- α-Al2O3 (No. 167), Rh replacing Al (Rh(Al)), charge -1, spin 1/2, about C1 symmetry, nucleus: O with 4 Al at 1.81 to 2.01 Å, 4.27 Å from the atom with the most spin: hybrid DFT (HSE06) isotropic ¹⁷O hyperfine coupling a -4.18 MHz, axial ¹⁷O hyperfine coupling b (A∥ = a + 2b) -0.63 MHz, net spin on the atom (in its Voronoi cell) 0.004 electrons, net p spin on the atom (in its PAW sphere) 0.002 electrons